First-principles data

| compound | theory | double refraction at 315 nm (if that is longer than the direct-gap wavelength) | real part of the refractive index at 315 nm (provided the direct gap exceeds the photon energy) |
|---|---|---|---|
| anatase (O2Ti) | r2SCAN with independent particles and G0W0's gap, at 315 nm | 0.203 | 2.84 |